Within r²SCAN with HSE06 band edges, β-Ga2O3(001) with a ScNiSi overlayer (remark: this method failed its lab check) is found to have an electron Schottky barrier of -0.16 eV and a hole Schottky barrier of 4.34 eV.